| formula | case | theory | remark | relative energy at s = 0.34 Å [meV per 5-atom cell] | relative energy at s = 0.68 Å [meV per 5-atom cell] | relative energy at s = 1.02 Å [meV per 5-atom cell] | relative energy at s = 1.36 Å [meV per 5-atom cell] | relative energy at s = 1.71 Å [meV per 5-atom cell] | relative energy at s = 2.04 Å [meV per 5-atom cell] |
|---|---|---|---|---|---|---|---|---|---|
| an α-In2Se3-type monolayer of GaInS2Se (S-Ga-Se-In-S from the bottom) | the polar form is the one with its fourfold metal below, uniform polarization reversal at fixed lattice, starting with the fourfold metal below and sixfold above, s is the path length over all atoms | r²SCAN+rVV10 | not checked against measurements | 9.7 | 34.2 | 68.2 | 107.8 | 153.5 | 207.5 |